{"compound": "Sr2PdAu4Ga3", "space_group": "P-4m2, tetragonal", "method": "r2SCAN", "plasma frequency [eV]": 5.11, "rms Fermi velocity [×10⁵ m/s]": 7.45, "resistivity times mean free path [×10⁻¹⁶ Ω m²]": 14.4, "lowest plasma frequency [eV]": 4.10, "highest plasma frequency [eV]": 5.54, "resistivity times mean free path along best axis [×10⁻¹⁶ Ω m²]": 12.1}